With DFT (LDA), we obtain for a neutral Te monovacancy (site 4 of 5) in monoclinic Zn₈SeTe₇ in Cm (32 atoms per supercell) a calculated largest energy gap near the Fermi level of 1.040 eV and a calculated ε(lowest unoccupied) − ε(highest occupied) of 1.040 eV.